- reaction Mo(N(CH3)2)4* → Mo(N(CH3)2)3* + N(CH3)2* on Mo(111): RPBE//rev-vdW-DF2 (remark: the top lies below the separated reactants or products) activation barrier from the adsorbed reactant -0.04 eV, energy of the transition state relative to the gas-phase reactant -0.45 eV
- 4-layer WSe2 film with an AbA/BcB/AbA/BaB stacking sequence, sites lettered from the bottom, anions in capitals: DFT (LDA) (remark: not checked against measurements) mean electrostatic potential at layer 2's atoms minus layer 1's (from the bottom) -49.3 mV, mean electrostatic potential at layer 3's atoms minus layer 2's (from the bottom) 61.5 mV, mean electrostatic potential at layer 4's atoms minus layer 3's (from the bottom) -12.2 mV
- reaction CH3C(CH2)CH2* → tmm* + H* on Ru/Si-terminated CsCl-type RuSi(110), tmm: trimethylenemethane: RPBE//rev-vdW-DF2 activation barrier from the adsorbed reactant 1.21 eV
- CuAu-ordered Ga0.5Al0.5As, Sb-for-Ga substitution, an ordered alloy: DFT (r2SCAN) Bader charge of the Sb atom (defect charge +2) 0.60 e, Bader charge of the Sb atom (defect charge +1) 0.60 e, Bader charge of the Sb atom (defect charge 0) 0.59 e